{"compound": "tetragonal Pd3 V2", "space_group": "I4/mmm, no. 139", "method": "r2SCAN meta-GGA", "theoretical E_gap [eV]": 0.00}
{"compound": "hexagonal Mo3 Rb1 Se3", "space_group": "P6₃/m, no. 176", "system": "(112̄0) surface", "method": "r2SCAN meta-GGA", "vacuum work function [eV]": 3.91}